Calculated properties

We ran HISS on a V_O–2H complex near the Si₄O₅N₂/Si(001) interface (0.6 Å into the amorphous Si4O5N2 from interface 1) (remark: one site in one model; one charge is only metastable; the same calculation in HSE06 missed its lab check) and found that its (+2/+1) charge transition level above the Si VBM is -0.12 eV, its (+2/0) charge transition level above the Si VBM is -1.05 eV and its (+1/0) charge transition level above the Si VBM is -1.97 eV.

When the aqueous complexation reaction [Hf(OH)₆]²⁻ + C₂H₄O₃ = [Hf(C₂H₂O₃)(OH)₄]²⁻ + 2 H₂O (ligand, in any protonation state: glycolate) is calculated with ωB97M-V/SMD//B3LYP-D4 with no outer waters (remark: not checked against measurements, and ωB97M-V/SMD's mean absolute error on binding constants is 9.3 log units), the logarithmic equilibrium constant log K at 25 °C is 14.4 and the ΔG° of reaction at 25 °C is -82.1 kJ mol⁻¹.

When the reaction SiCl4 → SiCl3* + Cl* (dissociative adsorption) on bare α-Al2O3(0001) (1.37 nm² cell) is calculated with transition-state theory on rev-vdW-DF2//r²SCAN+rVV10 (remark: r2SCAN+rVV10 missed its lab check on barriers), the log10 reaction rate (s⁻¹ per free site, from the gas, 1 Torr, 100 °C) is 0.0, the log10 reaction rate (s⁻¹ per free site, from the gas, 1 Torr, 200 °C) is 0.2, the log10 reaction rate (s⁻¹ per free site, from the gas, 1 Torr, 300 °C) is 0.4, the log10 reaction rate (s⁻¹ per free site, from the gas, 1 Torr, 400 °C) is 0.6, the log10 k for the surface reaction of the adsorbed reactant (k in s⁻¹, 100 °C) is 3.6 and the log10 k for the surface reaction of the adsorbed reactant (k in s⁻¹, 200 °C) is 5.4.

We ran r²SCAN on HSE06 geometries on As on N's site next to Sc on Ga's site in wurtzite GaN [P63mc] (charge +2, spin 1, about Cs symmetry, nucleus: N with 4 Ga at 1.91 to 1.97 Å, 3.24 Å from the atom with the most spin, mean of 2 alike) and found that its CQ(¹⁴N) is -0.42 MHz and its Voronoi spin population of the atom is 0.095 electrons.

We ran r²SCAN on an O atom (bonded to 3 Ga; 3.38 Å from the defect) at an O vacancy holding two H (charge 0; as two H on metals; the missing O was bonded to 3 Ga; nearest metals Ga at 1.6 Å, Ga at 2.0 Å, Ga at 2.1 Å, Ga at 3.0 Å and Ga at 3.6 Å) in Ga₂O₃ in the amorphous phase (remark: such values missed their lab check; a learned potential made the glass) and found that its ¹⁷O QCC (C_Q) is 5.72 MHz and its quadrupolar asymmetry is 0.48.

When the gas-phase ligand exchange InCl3 + Si(CH3)3(N(CH3)2) → In(N(CH3)2)Cl2 + SiCl(CH3)3 is calculated with ωB97X-D3(BJ), the entropy of activation at 298 K with respect to the free reactants (singlet channel, 1 bar standard state) is -209.4 J/(mol K) and the ZPE correction to the singlet barrier height measured from the isolated reactants is 8.5 kJ mol⁻¹.

When Al(N(CH₃)₂)3I(a) → Al(N(CH₃)₂)3(a) + I(a) on Al/Cu-terminated η2-CuAl(001) in the b < c < a setting is calculated with harmonic transition-state theory on rev-vdW-DF2 (remark: this method missed its lab check on barriers), the log10 of the forward rate constant in s⁻¹ at 200 °C is 4.8, the log10 of the forward rate constant in s⁻¹ at 300 °C is 6.4, the log10 of the forward rate constant in s⁻¹ at 400 °C is 7.6 and the log10 of the reverse reaction rate per site in s⁻¹ at unit coverages and 300 °C is 3.3.

We ran r²SCAN+rVV10 on a single Ta adatom at an A step (with a square microfacet) of Ni(111) (remark: the adatom is metastable, as it's lower once it enters or rearranges the surface) and found that its adatom energy at the step bottom relative to the terrace is -1.515 eV.

We ran PBEsol on r²SCAN+rVV10 geometries on a shorted FeCAP made of (001)-oriented Pca21 ZrO₂ and (111)-oriented, titanium-terminated TiN electrodes (8 cation planes thick, rock-salt TiN strained to fit the film, abrupt single-domain model, polarization counted from cubic fluorite, with 1/2 O added for each outermost cation at its top interface, polarized away from the top interface) (remark: not checked against measurements; a band edge is near the Fermi level in r2SCAN+rVV10, so carriers may spill into the film) and found that its Ez in the film (+z along the out-of-plane polarization) is -1.4 MV/cm.

When SiI₄ precursor or reactant on an unpassivated monoclinic HfO₂(1̄11) surface (coverage 0.76 per nm², reacted: split into SiI3 (on Hf and O) and I (on Hf), 1 I-Si bond opened) is calculated with r²SCAN+rVV10 (remark: not checked against measurements; other products may be lower), the reactive adsorption energy E_ads vs. gas-phase adsorbate (more negative = stronger binding) is -3.31 eV.

When scandium and phosphorus co-doped Hf₀.₅Zr₀.₅O₂, monoclinic P21/c polymorph, 9.38% and 9.38% of cation sites respectively (stress-free, one quasi-random Hf13Zr13Sc3P3O64 cell) is calculated with GGA-PBEsol, the mean static relative permittivity at constant strain is 18.8, the minimum principal value of the static relative permittivity tensor at fixed strain is 15.8, the intermediate principal low-frequency dielectric constant at constant strain, ionic plus electronic is 17.5 and the maximum principal value of the clamped static dielectric tensor (constant strain) is 23.1.

When an O atom (bonded to 3 In; 1.73 Å from the defect) at interstitial H (charge -1; as a hydroxyl; nearest metals Zn at 2.4 Å, In at 2.8 Å, In at 2.9 Å, In at 3.0 Å and In at 3.1 Å) in amorphous indium zinc oxide with an atomic In:Zn ratio of 2:1 is calculated with LAK on r²SCAN geometries (remark: such values missed their lab check; a learned potential made the glass; metals trap two of the electrons, and in HSE06 such forms are almost never as stable as charge +1; the sign means little, as η is near 1), the ¹⁷O QCC (C_Q) is 2.00 MHz.

When one impact of a neutral 25 eV Ar atom on bare MgO(100) surface (incident along the normal, aimed at a point 0.1 Å from the highest atom, which is O, on a line that passes 0.09 Å from O at the top and 0.10 Å from Mg 2.1 Å below the top, slab at 0 K, depths below the host's highest atom, negative above it) is calculated with r²SCAN molecular dynamics (remark: the total energy wasn't well conserved; one trajectory, not a mean), the change in potential energy ΔU at t = 188.4 fs is 9.46 eV.

We ran HSE on interstitial H near the interface of SiO2 on relaxed Si0.25Ge0.75(001) (1.8 Å into the Si0.25Ge0.75 from interface 2, bonded to 1 Ge + 1 Si at charge +1, bonded to 1 Si at charge -1) (remark: one site in one model; this method missed its lab check) and found that its Fermi level position above the Si₀.₂₅Ge₀.₇₅ VBM where the stable charge state changes between +1 and -1 is 0.16 eV, its E_CBM(Si₀.₂₅Ge₀.₇₅) − ε(+1/-1) is 0.67 eV, its (+1/-1) charge transition level above the a-SiO₂ VBM is 4.54 eV and its trap depth below the conduction band of amorphous SiO₂, +1/-1 transition is 2.93 eV.

We ran HISS + one-dimensional multiphonon theory with HSE06 coupling on V_N-O_N in β-Si₃N₄ [P6₃/m, #176] (on the N site with 3 Si neighbours at a mean 1.73 Å and the N site with 3 Si neighbours at a mean 1.74 Å, net spin 1 μB at charge -1 and 0 μB at charge -2) (remark: from an extrapolated curve; depends on where the coupling is taken; such values missed their lab check badly, and real capture can be far faster) and found that its direct multiphonon-emission cross section for conduction-band electron capture at room temperature, q = -1 is 2.9e-20 cm².

We ran binary-encounter-Bethe (BEB) theory on G0W0 levels//ωB97X-D3(BJ) on gaseous Pt(OAc) (name: (acetato)platinum) (remark: not checked against measurements) and found that its total ionisation cross section σ_ion for 10 eV electrons is 0.398 Å², its total ionisation cross section σ_ion for 12 eV electrons is 1.43 Å², its total ionisation cross section σ_ion for 15 eV electrons is 3.34 Å², its total ionisation cross section σ_ion for 20 eV electrons is 6.67 Å², its total ionisation cross section σ_ion for 30 eV electrons is 11.3 Å² and its total ionisation cross section σ_ion for 50 eV electrons is 15.1 Å².

We ran r²SCAN molecular dynamics on the recoil ejection of F from the surface of Mo(110), with half a layer of O in threefold hollows (2×1), then modified (added F: 3.6 per nm²) (kick along the outward normal to the F atom, which has 3 F-Mo bonds to the surface and is outermost, 1.12 nm² cell at 0 K, one trajectory after a recoil of 5.296 eV) and found that its upward displacement of the F atom at 7.57 fs is 0.54 Å, its upward displacement of the F atom at 16.35 fs is 1.07 Å, its upward displacement of the F atom at 25.29 fs is 1.51 Å, its upward displacement of the F atom at 38.72 fs is 2.04 Å and its upward displacement of the F atom at 54.82 fs is 2.57 Å.

We ran rev-vdW-DF2 on the reaction SiH₃N(C(CH₃)(NCH₃))(CH₃)* → Me-amd* + SiH₃* on Ni/Si-terminated NiSi(010) (axes b < a < c) (Me-amd: N,N'-dimethylacetamidinate) (remark: it probably has a faster way to split) and found that its d(N–Si) at the transition state for the bond being cleaved is 2.24 Å, its ν_imag of the transition state (magnitude, slab frozen) is 182 1/cm, its Bader charge on the adsorbate in the transition state (net) is -0.53 e and its zero-point energy correction to the forward activation energy is -0.04 eV.

When Fᵢ-B_C in 4H-SiC (4H polytype, charge +4, Cs symmetry, atom: the defect's B, with 3 C and 3 Si as neighbours) is calculated with RPBE at r²SCAN's lattice, the largest wavenumber from the one-atom partial Hessian (rest of the 96-site supercell frozen, one k-point) is 571 1/cm.

When a Co atom (bonded to 4 C and Co) of intact adsorbed Co2(CO)8 on bare CoSi2(111), ending in a Si-Co-Si trilayer (coverage 0.91 per nm²) is calculated with RPBE ΔSCF on r²SCAN+rVV10 geometries (remark: not checked against measurements; at best metastable, as a reacted form is lower; a charge-transfer final state, so the main line may lie higher; less sure for a transition metal in a compound), the Co 2p3/2 CLS (reference: Co bonded to 5 C and Co in Co₂(CO)₈ gas, adsorbate-free surface WF added) is -1.67 eV.

When a single Co adatom at an A step (with a square microfacet) of Zn(0001) is calculated with transition-state theory on r²SCAN+rVV10 (remark: this method missed its lab check on barriers; the adatom is metastable, as it's lower once it enters or rearranges the surface), the ledge-diffusion hop rate per path along the step bottom at 25 °C is 2.1e+09 s⁻¹, the ledge-diffusion hop rate per path along the step bottom at 100 °C is 9.7e+09 s⁻¹, the ledge-diffusion hop rate per path along the step bottom at 250 °C is 5.7e+10 s⁻¹ and the ledge-diffusion hop rate per path along the step bottom at 400 °C is 1.5e+11 s⁻¹.

We ran HSE on N on C's site next to a vacancy of C in C [Fd-3m] (net spin 1 μB at charge 0 and 2 μB at charge -1) (remark: may be a broken-symmetry spin state; such values missed their lab check) and found that its luminescence band width at 0 K for capture of an electron by the defect with charge 0 is 0.20 eV and its emission FWHM at 0 K for hole capture in charge state -1 is 0.23 eV.

When an O vacancy with added H near the interface of Al2O3 on Ga-terminated GaAs(001) (0.1 Å into the amorphous Al2O3 from interface 1, the upper cation-terminated (001) face of GaAs against Al2O3) is calculated with HSE (remark: one site in one model; its depth differs with its charge), the net spin magnetic moment in charge state +3 is 0.00 Bohr magnetons, the length of the shortest bond formed by the H atom, with As, charge state +3 is 1.500 Å and the net atomic charge on the H atom from IAO population analysis, charge state +3 is 0.01 e.

When the etch reaction CaF2(s) + 2 H(Me2amd)(g) → Ca(Me2amd)2(g) + 2 HF(g) (Me2amd = N,N'-dimethylacetamidinate) of bulk CaF2 [Fm-3m] is calculated with rev-vdW-DF2//r²SCAN+rVV10 (remark: only r2SCAN+rVV10 has a lab check's verdict), the overall ΔE per removed atom is 4.84 eV.